Calculated properties

DD-PBE0 on HSE06 geometries gives the (V(O) + Si(Hf)) complex in monoclinic hafnium dioxide (charge +1, spin 1/2, on the O site with 3 Hf at a mean 2.08 Å, about C1 symmetry, nucleus: Hf with 7 O at 2.02 to 2.36 Å, 3.46 Å from the atom with the most spin) (remark: hardly checked against measurements for such a metal; this charge is never the stable one; the orbital term is left out, and may be large; the isotropic part lacks core polarization) an isotropic ¹⁷⁷Hf hyperfine coupling a of 11.4 MHz and an axial ¹⁷⁷Hf hyperfine coupling b (A∥ = a + 2b) of 0.31 MHz.